Computed values

[r2SCAN+rVV10//rev-vdW-DF2] reaction Mo((CH3)3CN)2(C2H4)Cl* → Mo((CH3)3CN)2Cl* + C2H4* on Mo(110) (remark: this method puts whole depositions too far uphill): ΔrE for separately adsorbed species = -0.31 eV
[RPBE on r2SCAN+rVV10 geometries] short-circuited metal-insulator-metal stack (metal: Mo(110), insulator: wurtzite Al₀.₆₇Sc₀.₃₃N(0001)), 8 cation planes thick, ordered alloy with zigzag chains of the rarer cation, bcc Mo strained to fit the film, abrupt single-domain model, with 2/3 N added for each outermost cation at its top interface, polarized away from the top interface (remark: not checked against measurements; an electrode reconstructed): internal electric field along the film normal (positive along the polarization) = -2.2 MV/cm
[PBEsol] a-SiO₂ with 4.1 surface OH sites per nm², band of the Si-O stretch of O bonded to two Si (mixed with the O-Si stretch of SiH3 bonded to O; one mode per cell) at the reacting site after the step O-H* + SiH3(NiPr2) → O-SiH3* + HNiPr2, simulation cell of 1.5 nm² (remark: not checked against measurements; one small patch, and a learned potential made the glass; the product may have lower forms): infrared intensity per cell for polarization perpendicular to the surface = 140 km/mol
[RPBE + harmonic transition-state theory on rescaled r2SCAN geometries and vibrations] cubic Al (No. 225), Bᵢ migration, p(B₂H₆) = p(H₂) = 1 bar, assuming a dilute solution and no compound formation (remark: the same calculation in r2SCAN missed its lab check on diffusivities): log10 P (permeability in atoms/m/s, T = 100 °C) = -1.9, log10 P (permeability in atoms/m/s, T = 400 °C) = 11.6
[scalar-relativistic PBE0] an isolated pair of neutral C and Ti atoms, lowest electronic state found, spin-unrestricted (remark: unlike r2SCAN's): number of spin-up minus spin-down electrons with the atoms 0.4 Å apart = 2, number of spin-up minus spin-down electrons with the atoms 0.45 Å apart = 2, number of spin-up minus spin-down electrons with the atoms 0.5 Å apart = 2
[binary-encounter-Bethe (BEB) theory on Hartree-Fock orbitals with an ωB97M-V threshold] gaseous SiHClBr, name: bromochlorosilyl radical (remark: not checked against measurements): Maxwellian electron-impact ionization rate coefficient at Te = 2 eV = 3.3e-16 m³/s, Maxwellian electron-impact ionization rate coefficient at Te = 3 eV = 2.5e-15 m³/s, Maxwellian electron-impact ionization rate coefficient at Te = 5 eV = 1.6e-14 m³/s, Maxwellian electron-impact ionization rate coefficient at Te = 10 eV = 7.9e-14 m³/s
[r2SCAN] antiperovskite Y₃TlC: lattice parameter a = 4.910 Å
[LAK on r2SCAN geometries] amorphous In-Ga-Zn oxide (In:Ga:Zn = 5:1:3), In atom (bonded to 5 O; 2.70 Å from the defect) at an O vacancy (charge 0; the missing O was bonded to 3 In and 1 Zn; nearest metals In at 1.7 Å, In at 1.9 Å, Zn at 2.2 Å, In at 2.7 Å and In at 3.5 Å) (remark: such values missed their lab check, which had only other elements; a learned potential made the glass): ¹¹⁵In quadrupolar coupling constant C_Q = 51 MHz
[ωB97M-V//ωB97X-D3(BJ)] gaseous AsOBr, name: bromooxoarsenic: ground-state spin multiplicity (2S + 1) = 1
[r2SCAN+rVV10//rev-vdW-DF2] reaction MoOCl4(g) + 5/3 Si3H8(g) → MoSi2(s) + 2 SiCl2(g) + SiO(g) + 20/3 H2(g) (remark: this method missed its lab check, putting depositions too far uphill): electronic reaction energy ΔEr = 0.46 eV, free energy change of the reaction at 200 °C, 1 bar of each gas = -3.76 eV, free energy change of the reaction at 300 °C, 1 bar of each gas = -4.55 eV, free energy change of the reaction at 400 °C, 1 bar of each gas = -5.35 eV
[HSE06] 4H-SiC, vanadium atom occupying a silicon lattice site, 4H, Si(k) site, q = +1 (remark: from a small supercell, whose images affect the defect strongly): on-site spring constant k_min of vanadium in the most compliant direction = 25.0 eV/Å², middle eigenvalue of the on-site force-constant matrix of V = 29.2 eV/Å², on-site spring constant k_max of vanadium in the direction of greatest stiffness = 29.2 eV/Å²
[ωB97X-D3(BJ)] TS(WOCl₄ + N₂H₄ → W(NH₂NH)(OH)Cl₄, gas-phase addition), on the singlet surface: magnitude of ν_imag = 1656 cm^-1, q_Hirshfeld (first reactant fragment) = -0.42 e
[PBEsol] Al-substituted polar orthorhombic Hf₀.₅Zr₀.₅O₂ with Al on 6.25% of cation sites and 1.56% of the O sites vacant to compensate it, coherently strained (001) film, +1% biaxial, disorder represented by one Hf₁₅Zr₁₅Al₂O₆₃ quasirandom cell, single ferroelectric domain, 1-axis long, 3-axis parallel to the fluorite-referenced polarization (remark: not checked against measurements): d33,f (clamped film, out-of-plane) = -4.17 pm/V
[HSE06] wurtzite BeO (P63mc), N on O's site next to a vacancy of O, in the lowest form on its migration path (remark: a rival form or path lies close; not checked against measurements): relaxation volume for q = +1, EF at the VBM = 6.7 Å^3, relaxation volume for q = +1, EF at the CBM = 14.7 Å^3
[harmonic transition-state theory on rev-vdW-DF2] SiF₃I* → SiF₃* + I* on the Si-terminated C54-TiSi₂(111) surface (remark: this method missed its lab check on barriers): log10 k_fwd (s⁻¹) at 200 °C = 10.0, log10 k_fwd (s⁻¹) at 300 °C = 10.4, log10 k_fwd (s⁻¹) at 400 °C = 10.7, common logarithm of the rate constant of the back reaction in s⁻¹ per site, at 300 °C and unit coverages = 1.7, log10 γ at 300 °C, γ = reaction probability per gas-surface collision = -3.4
[harmonic transition-state theory on RPBE//rev-vdW-DF2] decomposition of adsorbed SiCl₂OCH(CH₂N(CH₃)₂)(CH₃) to adsorbed SiClOCH(CH₂N(CH₃)₂)(CH₃) and an adsorbed chlorine atom on the silicon-terminated (111) surface of NiSi₂: log10 k_fwd (s⁻¹) at 200 °C = 4.4, log10 k_fwd (s⁻¹) at 300 °C = 6.0, log10 k_fwd (s⁻¹) at 400 °C = 7.1, common logarithm of the rate constant of the back reaction in s⁻¹ per site, at 300 °C and unit coverages = 7.9